Q: What does ωB97M-V/SMD//B3LYP-D4 give for the breaking of the Sn-O bond by HCl(aq) in tin silicate modeled as the cluster Sn(OH)3-OSi(OH)3 (3 further explicit waters, etchant at 1 mol/L, its parts already together, a path on which the metal first binds the new group) (remark: this method missed its lab check; includes the metal's uptake of water; the metal may hold too few waters; forms with a further bridge, which can be much lower, were left out)?
A: The electronic energy of the product complex relative to the separated reactants is -138.4 kJ/mol.

Q: What does ωB97M-V/SMD//B3LYP-D4 give for HF-induced splitting of Si(OH)3-GeH3 (SiGe model cluster) at its Si–Ge bond under aqueous conditions (3 further explicit waters, etchant at 1 mol/L, associative path) (remark: this method missed its lab check)?
A: The electronic energy of the product complex relative to the separated reactants is -151.1 kJ/mol.

Q: What does ωB97M-V/SMD//B3LYP-D4 give for H3PO4-induced splitting of Si(CH3)2(NH2)-NHSiH3 (SiCN model cluster) at its Si–N bond under aqueous conditions (3 further explicit waters, etchant at 1 mol/L, associative path) (remark: this method missed its lab check)?
A: The electronic energy of the product complex relative to the separated reactants is -118.4 kJ/mol.

Task: estimate the ωB97M-V/SMD//B3LYP-D4 result for Si–O bond cleavage in Si(OH)3-OGa(OH)2(H2O) (gallium silicate cluster model) by HF2⁻ in aqueous solution (3 further explicit waters, etchant at 1 mol/L, associative path) (remark: this method missed its lab check; includes the metal's uptake of water; the metal may hold too few waters; forms with a further bridge, which can be much lower, were left out).
Answer: electronic energy of the product complex relative to the separated reactants -94.7 kJ/mol

Task: estimate the ωB97M-V/SMD//B3LYP-D4 result for the aqueous cleavage of the In-O bond of [In(OH)3-OSi(OH)3]⁻ (a cluster model of a silicate of In) by HCl (3 further explicit waters, etchant at 1 mol/L, its parts already together, a path on which the metal first binds the new group) (remark: this method missed its lab check; includes the metal's uptake of water; the metal may hold too few waters; forms with a further bridge, which can be much lower, were left out).
Answer: electronic energy of the product complex relative to the separated reactants -135.1 kJ/mol

Task: estimate the ωB97M-V/SMD//B3LYP-D4 result for the splitting of the Si(OH)F-Si bond by HF2⁻ at a (100)-type edge atom of a water-solvated ten-atom silicon cage with dangling bonds saturated by hydrogen (3 further explicit waters, etchant at 1 mol/L, associative path) (remark: this method missed its lab check).
Answer: electronic energy of the product complex relative to the separated reactants -179.4 kJ/mol

Task: estimate the ωB97M-V/SMD//B3LYP-D4 result for Si–O scission by 2 HF(aq) in the Si(OSiH3)3-OH cluster representing SiO2 (3 further explicit waters, etchant at 1 mol/L, its parts already together, associative path) (remark: this method missed its lab check).
Answer: electronic energy of the product complex relative to the separated reactants -56.0 kJ/mol

Q: What does ωB97M-V/SMD//B3LYP-D4 give for the breaking of the Ga-O bond by HCl(aq) in gallium silicate modeled as the cluster Ga(OH)2(H2O)-OSi(OH)3 (3 further explicit waters, etchant at 1 mol/L, its parts already together, a path on which the metal first binds the new group) (remark: this method missed its lab check; includes the metal's uptake of water; the metal may hold too few waters; forms with a further bridge, which can be much lower, were left out)?
A: The electronic energy of the product complex relative to the separated reactants is -110.5 kJ/mol.

Q: What does ωB97M-V/SMD//B3LYP-D4 give for the aqueous cleavage of the Si-O bond of Si(OH)3-OAl(OH)3⁻ (a cluster model of a silicate of Al) by H3PO4 (3 further explicit waters, etchant at 1 mol/L, associative path) (remark: this method missed its lab check; includes the metal's uptake of water; the metal may hold too few waters; forms with a further bridge, which can be much lower, were left out)?
A: The electronic energy of the product complex relative to the separated reactants is -85.8 kJ/mol.

Task: estimate the ωB97M-V/SMD//B3LYP-D4 result for Si–O bond cleavage in SiF3-OSiH3 (SiO2 cluster model) by HF2⁻ and NH4⁺ in aqueous solution (3 further explicit waters, etchant at 1 mol/L, its parts already together, associative path) (remark: this method missed its lab check).
Answer: electronic energy of the product complex relative to the separated reactants -116.9 kJ/mol

Task: estimate the ωB97M-V/SMD//B3LYP-D4 result for H3PO4-induced splitting of Ga(OH)2(H2O)-PH2 (GaP model cluster) at its Ga–P bond under aqueous conditions (3 further explicit waters, etchant at 1 mol/L, a path on which the metal first binds the new group) (remark: this method missed its lab check; includes the metal's uptake of water; the metal may hold too few waters).
Answer: electronic energy of the product complex relative to the separated reactants -97.7 kJ/mol

Task: estimate the ωB97M-V/SMD//B3LYP-D4 result for HF-induced splitting of Si(OSiH3)F2-OSiH3 (SiO2 model cluster) at its Si–O bond under aqueous conditions (1 further explicit water, etchant at 1 mol/L, associative path) (remark: this method missed its lab check).
Answer: electronic energy of the product complex relative to the separated reactants -21.7 kJ/mol

Q: What does ωB97M-V/SMD//B3LYP-D4 give for Si–O bond cleavage in Si(OSiH3)(OH)2-OSiH3 (SiO2 cluster model) by HF2⁻ and NH4⁺ in aqueous solution (3 further explicit waters, etchant at 1 mol/L, its parts already together, associative path) (remark: this method missed its lab check)?
A: The electronic energy of the product complex relative to the separated reactants is -56.2 kJ/mol.

Q: What does ωB97M-V/SMD//B3LYP-D4 give for Si–O bond cleavage in Si(OH)3-OSiH3 (SiO2 cluster model) by HF2⁻ and NH4⁺ in aqueous solution (3 further explicit waters, etchant at 1 mol/L, its parts already together, associative path) (remark: this method missed its lab check)?
A: The electronic energy of the product complex relative to the separated reactants is -56.2 kJ/mol.

Task: estimate the ωB97M-V/SMD//B3LYP-D4 result for the breaking of the silicon-silicon bond in SiH2(OH)-Si(OH)3 (a molecular model of silicon) by HF under aqueous conditions (3 further explicit waters, etchant at 1 mol/L, associative path) (remark: this method missed its lab check).
Answer: electronic energy of the product complex relative to the separated reactants -187.4 kJ/mol

Q: What does ωB97M-V/SMD//B3LYP-D4 give for the aqueous cleavage of the Si-O bond of Si(OH)3-OH by NH2OH (by its O) (3 further explicit waters, etchant at 1 mol/L, associative path) (remark: this method missed its lab check)?
A: The electronic energy of the product complex relative to the separated reactants is -33.4 kJ/mol.